Calculations on BaCuSb (#194) with HSEsol yield an average volume per atom of 28.4 A^3/atom.
With r2SCAN, we obtain for CaMg4O5 (#12) an average volume per atom of 10.2 A^3/atom.